Simulation summary

When RhHg2 (space group P4/mmm) (r2SCAN structure) is calculated with LAK, the product ρλ of resistivity and mean free path (constant mean free path, along a) is 14.8 ×10⁻¹⁶ Ω m², the product ρλ of resistivity and mean free path (constant mean free path, along c) is 18.8 ×10⁻¹⁶ Ω m² and the product ρλ of resistivity and mean free path (constant mean free path, from the conductivity's mean over directions) is 15.9 ×10⁻¹⁶ Ω m². We ran DFT-r2SCAN on Fe substituting for W at the unstable stacking fault for 1/2[1-11] slip on (110) in cubic W (space group No. 229) and found that its magnetic moment of Fe (on the site nearest the fault plane) is 2.71 μB and its magnetic moment of Fe (far from the fault) is 2.72 μB. When aqueous [InF4(H2O)2]⁻ (octahedral, singlet) is calculated with ωB97M-V/SMD//B3LYP-D4 with no outer waters, the HOMO energy is -11.618 eV, the LUMO energy (may be a diffuse state) is 0.287 eV, the continuum solvation energy is -397.0 kJ/mol and the dipole moment (about the center of mass) is 15.51 D. We ran ωB97M-V/SMD//B3LYP-D4 on the aqueous cleavage of the Ge-H bond of GeH(GeH3)2-H (a cluster model of germanium) by F⁻ with NH4⁺ (1 M pre-complexed etchant, +3 explicit H2O, direct reaction, no adduct formed) (remark: this method missed its lab check; the change with temperature is unreliable; ωB97M-V's barriers for Ge and SiGe are far above those from measured etch rates) and found that its Gibbs energy barrier at 80 °C (largest rise from the reactants or any minimum reached first) is 157.9 kJ/mol and its log10 of the Eyring rate per bond in s⁻¹ (80 °C, 1 mol/L of preassociated etchant) is -10.5.